Compound	Space group	System	Functional	Single-grain lattice thermal conductivity κ_l (a axis, 100 nm grain) [W/(m·K)]	Lattice thermal conductivity along the b axis within a single 100 nm grain [W/(m·K)]	c-axis κ_ph within one 100 nm crystallite [W/(m·K)]
NdOPZn	R-3m, #166	at 600 K	r²SCAN	3.6	3.6	1.7
Ca3Ge5O14Zn	P321, #150	at 300 K	r²SCAN	1.3	1.3	1.7
Ba2O10P2U	P-1, #2	at 300 K	r²SCAN	0.99	0.88	0.89
Cl5La2	P21/m, #11	at 600 K	r²SCAN+rVV10	0.75	1.5	0.94
Ba2Se4V	P21/m, #11	at 600 K	r²SCAN+rVV10	0.46	0.54	0.55
HP2-SiS2	P21/c	at 300 K	r²SCAN	2.2	2.8	2.1
Mg8B5N10I	Imma	at 600 K	r²SCAN	4.0	3.0	3.3
BaBiLi	P63/mmc, #194	at 300 K	r²SCAN+rVV10	2.4	2.4	2.0
Mg3Ti2O7	Cmc21	at 300 K	r²SCAN	2.6	3.4	3.2
In2TeS4	I4/m	at 600 K	r²SCAN+rVV10	1.4	1.4	1.5
PaOBr3	C2/m	at 300 K	r²SCAN+rVV10	0.27	2.8	0.28
B2GeO6Sr	R-3, #148	at 600 K	r²SCAN	4.4	4.4	2.3
Pr2S5Sn	Pbam, #55	at 300 K	r²SCAN	1.2	1.6	2.7
Ba2La2O12W2Zn	R-3, #148	at 300 K	r²SCAN	2.1	2.1	1.4
platinum disulfide (PtS2)	R-3m, #166	at 300 K	r²SCAN+rVV10	42	42	1.1
tetragonal spinel zinc germanate	-	at 600 K	r²SCAN	3.3	3.3	3.6
Li8O6Pu	R-3, #148	at 300 K	r²SCAN	2.6	2.6	2.7
ordered W0.5Mo0.5TeS	P-6m2, #187	at 300 K	r²SCAN+rVV10	22	22	0.37
Cu6S8TaV	P-4m2, #115	at 300 K	r²SCAN	2.4	2.4	2.6
CsS8Sc5	C2/m, #12	at 600 K	r²SCAN	0.95	2.2	0.73
Cd2OSe	Cmc21, #36	at 300 K	r²SCAN	1.9	0.99	1.2
CoCu2S4Si	I-42m, #121	at 300 K	r²SCAN	4.3	4.3	3.1
BaCa4Te5	C2/m	at 600 K	r²SCAN+rVV10	1.4	1.6	1.4
CuRhSe4Sn	Imma, #74	at 300 K	r²SCAN	2.4	2.7	2.2
Ni4O5Zn	C2/m, #12	at 300 K	r²SCAN+U	9.4	11	9.2
Ag2GeK2S4	Fddd, #70	at 300 K	r²SCAN	0.73	0.38	0.49
MnGeO3	C2/c	at 600 K	r²SCAN+U	2.3	1.9	2.9
FLiN8Si4Sr4	P4nc, #104	at 300 K	r²SCAN	2.8	2.8	4.9
EuLiPS4	I41/acd, #142	at 300 K	r²SCAN	0.88	0.88	0.60
ureyite (CrNaO6Si2)	-	at 300 K	r²SCAN+U	5.0	4.9	8.9
I2Te2Th	C2/m, #12	at 300 K	r²SCAN+rVV10	0.65	0.86	0.36
O6SbTiY	P312, #149	at 600 K	r²SCAN	3.5	3.5	2.9